First-principles data

Calculations on gaseous Mn(OAc)2 (name: bis(acetato)manganese) with binary-encounter-Bethe (BEB) theory on Hartree-Fock orbitals with an ωB97M-V threshold (remark: not checked against measurements; Hartree-Fock's electronic state may differ from DFT's) yield an electron-impact TICS at 70 eV of 15.7 Å², an electron-impact TICS at 100 eV of 16.2 Å², an electron-impact TICS at 200 eV of 14.0 Å², an electron-impact TICS at 500 eV of 8.88 Å² and an electron-impact TICS at 1000 eV of 5.56 Å².

Calculations on gaseous RuF2(CO) (name: carbonyldifluororuthenium) with binary-encounter-Bethe (BEB) theory on Hartree-Fock orbitals with an ωB97M-V threshold (remark: not checked against measurements; Hartree-Fock's electronic state may differ from DFT's) yield an electron-impact TICS at 70 eV of 8.14 Å², an electron-impact TICS at 100 eV of 8.63 Å², an electron-impact TICS at 200 eV of 7.80 Å², an electron-impact TICS at 500 eV of 5.09 Å² and an electron-impact TICS at 1000 eV of 3.23 Å².

With binary-encounter-Bethe (BEB) theory on Hartree-Fock orbitals with an ωB97M-V threshold, we obtain for gaseous SnCl2(PMe3) (name: dichloro(trimethylphosphine)tin) (remark: not checked against measurements) an electron-impact TICS at 70 eV of 22.3 Å², an electron-impact TICS at 100 eV of 21.1 Å², an electron-impact TICS at 200 eV of 16.1 Å², an electron-impact TICS at 500 eV of 9.15 Å² and an electron-impact TICS at 1000 eV of 5.47 Å².

With binary-encounter-Bethe (BEB) theory on Hartree-Fock orbitals with an ωB97M-V threshold, we obtain for gaseous RuOBr4 (name: tetrabromooxoruthenium) (remark: not checked against measurements; Hartree-Fock's electronic state may differ from DFT's) an electron-impact TICS at 70 eV of 19.8 Å², an electron-impact TICS at 100 eV of 19.1 Å², an electron-impact TICS at 200 eV of 14.9 Å², an electron-impact TICS at 500 eV of 8.64 Å² and an electron-impact TICS at 1000 eV of 5.22 Å².

With binary-encounter-Bethe (BEB) theory on Hartree-Fock orbitals with an ωB97M-V threshold, we obtain for gaseous BCl(NH2) (name: amidochloroboron) (remark: not checked against measurements) an electron-impact TICS at 70 eV of 7.50 Å², an electron-impact TICS at 100 eV of 7.25 Å², an electron-impact TICS at 200 eV of 5.68 Å², an electron-impact TICS at 500 eV of 3.30 Å² and an electron-impact TICS at 1000 eV of 1.99 Å².

With binary-encounter-Bethe (BEB) theory on Hartree-Fock orbitals with an ωB97M-V threshold, we obtain for gaseous FeH(CO) (name: carbonylhydridoiron) (remark: not checked against measurements; Hartree-Fock's electronic state may differ from DFT's) an electron-impact TICS at 70 eV of 6.18 Å², an electron-impact TICS at 100 eV of 6.22 Å², an electron-impact TICS at 200 eV of 5.34 Å², an electron-impact TICS at 500 eV of 3.43 Å² and an electron-impact TICS at 1000 eV of 2.17 Å².

Calculations on gaseous Fe(CO)(NO)2 (name: carbonyldinitrosyliron) with binary-encounter-Bethe (BEB) theory on Hartree-Fock orbitals with an ωB97M-V threshold (remark: not checked against measurements; its ionization threshold is unsure; Hartree-Fock's electronic state may differ from DFT's; spin-contaminated) yield an electron-impact TICS at 70 eV of 9.95 Å², an electron-impact TICS at 100 eV of 10.5 Å², an electron-impact TICS at 200 eV of 9.39 Å², an electron-impact TICS at 500 eV of 6.14 Å² and an electron-impact TICS at 1000 eV of 3.90 Å².

With binary-encounter-Bethe (BEB) theory on Hartree-Fock orbitals with an ωB97M-V threshold, we obtain for gaseous RhH(CO)3 (name: tricarbonylhydridorhodium) (remark: not checked against measurements; Hartree-Fock's electronic state may differ from DFT's) an electron-impact TICS at 70 eV of 12.9 Å², an electron-impact TICS at 100 eV of 13.1 Å², an electron-impact TICS at 200 eV of 11.2 Å², an electron-impact TICS at 500 eV of 7.03 Å² and an electron-impact TICS at 1000 eV of 4.38 Å².

With binary-encounter-Bethe (BEB) theory on Hartree-Fock orbitals with an ωB97M-V threshold, we obtain for gaseous FeCl(CO)2 (name: dicarbonylchloroiron) (remark: not checked against measurements; Hartree-Fock's electronic state may differ from DFT's; a ground state's spin is unsure) an electron-impact TICS at 70 eV of 10.7 Å², an electron-impact TICS at 100 eV of 10.9 Å², an electron-impact TICS at 200 eV of 9.27 Å², an electron-impact TICS at 500 eV of 5.85 Å² and an electron-impact TICS at 1000 eV of 3.67 Å².

Calculations on gaseous IrH(PF3) (name: hydrido(trifluorophosphine)iridium) with binary-encounter-Bethe (BEB) theory on Hartree-Fock orbitals with an ωB97M-V threshold (remark: not checked against measurements; Hartree-Fock's electronic state may differ from DFT's) yield an electron-impact TICS at 70 eV of 11.9 Å², an electron-impact TICS at 100 eV of 12.0 Å², an electron-impact TICS at 200 eV of 10.2 Å², an electron-impact TICS at 500 eV of 6.38 Å² and an electron-impact TICS at 1000 eV of 3.98 Å².

With binary-encounter-Bethe (BEB) theory on Hartree-Fock orbitals with an ωB97M-V threshold, we obtain for gaseous SnH3(NH2) (name: amidotrihydridotin) (remark: not checked against measurements) an electron-impact TICS at 70 eV of 7.72 Å², an electron-impact TICS at 100 eV of 7.29 Å², an electron-impact TICS at 200 eV of 5.53 Å², an electron-impact TICS at 500 eV of 3.13 Å² and an electron-impact TICS at 1000 eV of 1.87 Å².

Calculations on gaseous MoCl2(NH2) (name: amidodichloromolybdenum) with binary-encounter-Bethe (BEB) theory on Hartree-Fock orbitals with an ωB97M-V threshold (remark: not checked against measurements; Hartree-Fock's electronic state may differ from DFT's) yield an electron-impact TICS at 70 eV of 13.1 Å², an electron-impact TICS at 100 eV of 12.7 Å², an electron-impact TICS at 200 eV of 10.1 Å², an electron-impact TICS at 500 eV of 5.93 Å² and an electron-impact TICS at 1000 eV of 3.59 Å².